{"formula": "Rh (100)", "xc": "r2SCAN+rVV10", "remark": "the program warned about an electronic state", "d-band centre of top-layer Rh with respect to E_F [eV]": -1.83}